First-principles data

crystal	symmetry	system	functional	remark	average distance from the dopant site to its 4 nearest neighbors [Å]
Al4NP3	#8	O replacing N (O_N), with 16.7% oxygen	DFT (r2SCAN)	doubtful: the result may have an error that comes from the set-up or the analysis	2.200